- Pt3Zn2Al [No. 164]: r²SCAN modulus of the aluminum nuclear quadrupole coupling e²Qq/h 1.79 MHz, Al NQR frequency ν_NQR (highest line) 0.537 MHz
- Mg12PdIn3 [No. 123]: r²SCAN plasma energy 6.28 eV, root-mean-square Fermi velocity 9.29 ×10⁵ m/s, ρλ 12.1 ×10⁻¹⁶ Ω m², minimum unscreened plasma frequency 5.79 eV, ω_p,max 6.50 eV, figure of merit ρλ along the optimal transport axis 11.3 ×10⁻¹⁶ Ω m²
- Sr2RhN2 [No. 139]: r²SCAN minimum Rh–N interatomic distance 1.85 angstrom, minimum Sr–N interatomic distance 2.65 angstrom
- Sr2PtCuGa4 [No. 38]: r²SCAN E_f -0.60 eV per atom